{"compound": "ScYAlN3", "space_group": "P3m1", "method": "MACE-MPA-0+D3(BJ) (machine-learned potential)", "formation enthalpy [eV per atom]": -1.7}
{"compound": "cubic BaSnO3", "space_group": "Pm-3m", "system": "on the lattice of PbSnO3", "method": "PET-OMAD-S (machine-learned potential)", "isotropic shear modulus μ (Hill approximation) [GPa]": 105.8, "VRH Young's modulus [GPa]": 264.9, "elastic stiffness c11 [GPa]": 330.5, "elastic stiffness c12 [GPa]": 101.5, "elastic stiffness c44 [GPa]": 100.4, "experimental value": "unstrained BaSnO3 (Pm-3m): Young's modulus = 244 GPa (ceramic, 298 K, 95% dense); unstrained BaSnO3 (cubic, Pm-3m): shear modulus = 99.9 GPa (ceramic, 298 K, about 95% dense)"}
{"compound": "ordered GaP0.5Sb0.5", "space_group": "P-4m2", "system": "keeping the In2PSb lattice", "method": "PBE+rVV10L", "calculated band gap Eg [eV]": 0.0}
{"compound": "YSc2BN4", "space_group": "I-4m2", "method": "DFT-PBEsol", "V/N [Å3/atom]": 11}